Computed values

KAuC2 [P4/mmm], Cd substituting for Au, 1 in 8 | r2SCAN+SOC | calculated widest gap near the Fermi level: 1.521 eV | calculated gap between filled and empty levels: 0.000 eV
CaS4Sb2 [P1], V_S (q = 0) center (site 5 of 8), cell size N_atoms = 28 | DFT (LDA) | calculated widest gap near the Fermi level: 1.158 eV | calculated gap between filled and empty levels: 1.158 eV
RbCrSnSe4 [Pm], neutral Se vacancy (site 3 of 4), 28-atom cell | TASK | calculated widest gap near the Fermi level: 0.336 eV | calculated gap between filled and empty levels: 0.336 eV
K2O5S2 [P21/m] | DFT-HSE06 | calculated widest gap near the Fermi level: 4.867 eV | calculated gap between filled and empty levels: 4.867 eV
AlNaP2Se6, two-dimensional crystal | PBEsol+D3(BJ) | calculated widest gap near the Fermi level: 2.156 eV | calculated gap between filled and empty levels: 2.156 eV
O5Y2Zr [C2/c], Cl_O center (site 3 of 3), 1 out of 20 | B1WC | calculated widest gap near the Fermi level: 3.877 eV | calculated gap between filled and empty levels: 1.507 eV | net spin moment of the cell: 1 μB | largest spin moment on one atom: 0.288 μB
Ge3Sn2Te5 [R3m] | r2SCAN+rVV10 | calculated widest gap near the Fermi level: 0.483 eV | calculated gap between filled and empty levels: 0.483 eV
AgCu2PS4 [Pmn21], Hf_Cu center, 25% Hf doping | rev-vdW-DF2 | calculated widest gap near the Fermi level: 0.965 eV | calculated gap between filled and empty levels: 0.000 eV